Compound; Space group; Theory; E_f [eV atom⁻¹]; expt.
FeV2O6; P-1; r2SCAN+U; -2.18; FeV2O6 (phase not stated): formation enthalpy -1899 kJ/mol (298 K)
τ-B6Co20Ti3; -; r2SCAN; -0.27; -